DFT results

With r2SCAN, we obtain for an interstitial H atom near the interface of a GeO2 layer on Ge(001) (2.5 Å into the Ge from interface 2, bonded to 1 O at charge +1, bonded to 1 Ge at charge -1) (remark: one site in one model; includes a wider rearrangement of the stack; not converged with the cell's size; its depth differs with its charge; the same calculation in HSE06 missed its lab check) an effective correlation energy U_eff at charge state 0 of -0.23 eV.

Calculations on the reaction Rh(EtCp)(cod)* → Rh(cyclo[CCH2CH2CHCHCH2CH2CH])(EtCp)* + H* on Rh(211) precovered with 7.3 CO per nm² (1.78 nm² cell, cod: 1,5-cyclooctadiene) with RPBE//rev-vdW-DF2 (remark: the reactant is unbound in this method, so this means little) yield an energy barrier for the surface reaction from the adsorbed initial state of 0.22 eV.

Calculations on the etch step (*Si)2(*SiCl)SiCl + Cl2(g) → (*Si)2SiCl2 + *SiCl2 (Cl2 breaking the Si-Si dimer bond; biaxially strained by -2%) on Si(100)-(2×1), with one Cl on each dimer atom (1.14 nm² cell) with r2SCAN+rVV10 yield a change in outward dipole moment per cell after the reaction step and removal of any gaseous product, relative to the surface before the step of 0.04 e Å.

Calculations on CC(CF3)O adsorbed on Ir(100) with RPBE//rev-vdW-DF2 (remark: the same calculation in rev-vdW-DF2 missed its lab check) yield an energy of formation from CH4(g), H2O(g), HF(g) and H2(g) of 6.63 eV.

Calculations on W(CH3O)Br4 + CH3OH → W(CH3O)2Br3 + HBr (gas-phase protonolysis) with transition-state theory with Eckart tunneling on PBE0-D3(BJ)//ωB97X-D3(BJ) (remark: the same calculation in ωB97M-V missed its lab check on rates; overstated, as the saddle lies below the reactants; strong spin-orbit coupling is left out) yield a decadic logarithm of the reaction rate constant in cm³ per molecule per second at 100 °C in the high-pressure limit of -13.0, a decadic logarithm of the reaction rate constant in cm³ per molecule per second at 200 °C in the high-pressure limit of -13.4, a decadic logarithm of the reaction rate constant in cm³ per molecule per second at 300 °C in the high-pressure limit of -13.7 and a decadic logarithm of the reaction rate constant in cm³ per molecule per second at 400 °C in the high-pressure limit of -13.8.

Calculations on Mn migration by the vacancy mechanism in RuSi [Pm-3m] (on Si's site, paired with a vacancy of Si) with optB86b-vdW on r2SCAN geometries (remark: not checked against measurements; may not be converged with the cell's size) yield a binding energy of the solute–vacancy pair (positive values mean binding) of -0.04 eV.

With transition-state theory on RPBE with PBEsol's prefactor, we obtain for a lone Al adatom at a square-microfaceted A step on Hf(0001) (remark: the same calculation in r2SCAN+rVV10 missed its lab check on barriers; the program warned about an electronic state; the slab's magnetism may be an artefact) a single-path rate of adatom descent at the step via the hopping mechanism at 25 °C of 0.00013 s⁻¹, a single-path rate of adatom descent at the step via the hopping mechanism at 100 °C of 0.28 s⁻¹, a single-path rate of adatom descent at the step via the hopping mechanism at 250 °C of 1800 s⁻¹ and a single-path rate of adatom descent at the step via the hopping mechanism at 400 °C of 240000 s⁻¹.

With r2SCAN (VASP), we obtain for B substituting for Ga at the (111) coherent twin boundary in cubic GaP [F-43m] (a rotation twin, charge 0) (remark: not checked against measurements) a segregation energy at the site closest to the fault plane (negative = bound) of 0.057 eV and an E_seg at the most stable site near the fault, negative for binding of -0.007 eV.

With r2SCAN, we obtain for Rh on Ti's site in Pb2ZrTiO6 [R3m] a shortest Rh–O bond length, q = -1 of 2.03 Å, an off-center distance of the Rh dopant, charge state -1 of 0.12 Å, a shortest Rh–O bond length, q = -3 of 2.03 Å and an off-center distance of the Rh dopant, charge state -3 of 0.80 Å.

With RPBE//r2SCAN+rVV10, we obtain for the reaction OH(surface) + HBr(g) → Br(surface) + H2O(g) on hydroxylated m-ZrO2(001) [7.5 bridging OH nm⁻², 3.7 OH nm⁻² → Br] (1.07 nm² cell) (remark: not checked against measurements) a mean ΔE_rxn from zero up to this coverage of 0.01 eV and a mean differential reaction energy over the coverage step from 1.9 per nm² to this coverage of 0.10 eV.

Calculations on the zirconium-silicon pair (Zr_{Al}–Si_{Al}) in α-Al2O3 [R-3c] (charge +1, spin 1/2, about C1 symmetry, nucleus: Al with 6 O at 1.84 to 1.98 Å, 3.66 Å from the atom with the most spin) with PBEsol on HSE06 geometries (remark: this charge is never the stable one) yield a site spin magnetisation (Voronoi-cell integration) of 0.003 electrons.

With r2SCAN-D4/SMD//B3LYP-D4 with no outer waters, we obtain for the aqueous-phase ligand substitution [Cd(H2O)7]²⁺ + Br⁻ → [CdBr(H2O)5]⁺ + 2 H2O (remark: the same calculation in ωB97M-V/SMD missed its lab check; the method's mean absolute error on like measurements is 10.1 log units) a lg K for complex formation at 25 °C of 10.5.